First-principles data

Calculations on the (101) face of TlNaO₂ in I4₁/amd (8.5 Å film) with HSE06 yield an ionization potential (IP) of 5.41 eV. With PBEsol, we obtain for a neutral Cr-on-As antisite in SrCr2As2 in I4/mmm (25-atom cell) (remark: not the ground state; doubtful) an average outward relaxation of the first-neighbor shell around the defect of -0.194 Å and a largest displacement of a host atom of 0.482 Å. With HSE06, we obtain for a neutral S vacancy (site 6 of 6) in CdZn7S6Te2 in P3m1 (48-atom cell, from the pure elements) a defect formation enthalpy ΔHf of 3.91 eV. In the lab, undoped CdTe (F-43m) shows a band gap of 1.5 eV (bulk). With r2SCAN+rVV10, we obtain for Zr substituting for Cd in zinc-blende CdTe in F-43m (1 in 16) (remark: doubtful: the moment doesn't fit the electron count, so bands are partly filled on this k-mesh) a calculated largest gap near EF of 1.353 eV and a calculated E_gap (HOMO-LUMO) of 0.000 eV. With MACE-MPA-0 (machine-learned potential), we obtain for Ag4Hg2SiGeS8 in Pm a ΔHf of -0.29 eV per atom. With r2SCAN+SOC, we obtain for the (111) face of Tl₃Sm in Pm-3m (5.5 Å film) a calculated energy gap of 0.00 eV. With HSE12s, we obtain for the (001) face of Al₂Cu₃Au in I4₁/amd (5.7 Å film) (remark: doubtful) a density of electronic states g(E) within roughly 0.2 eV on either side of the Fermi level of 0.216 states/eV per atom. In experiments on undoped ZrBaO3 (cubic perovskite, Pm-3m), the band gap is 5.3 eV. Calculations on Ir_{Zr} in cubic ZrBaO₃ (1 in 8) with r2SCAN-L yield a calculated largest gap near EF of 2.278 eV and a calculated E_gap (HOMO-LUMO) of 0.000 eV. With PET-OMat-S (machine-learned potential), we obtain for Hf2CoCuGe2 in P3m1 a mean atomic volume of 15.9 A^3/atom. Calculations on the (001) face of Ag₂RaSiSe₄ in I222 (12.5 Å film) with r2SCAN yield an average nearest-neighbour interatomic distance of 2.503 Å, a vertical distance between the film's topmost and bottommost nuclei of 11.15 Å and a minimum interatomic distance of 2.281 Å. With PET-MAD-S 1.6 (machine-learned potential), we obtain for RbFr₄Br₅ in Immm (remark: doubtful: it relaxed to a cell whose proportions differ from the given one's by over 8%) a ΔHf of -1.97 eV per atom. With vdW-DF2, we obtain for neutral Cuᵢ in ordered Cd₀.₅Hg₀.₅S in I-42d (32-atom cell, from the pure elements) (remark: doubtful: it includes the strain energy of another functional's geometry) a defect formation enthalpy ΔHf of 1.56 eV.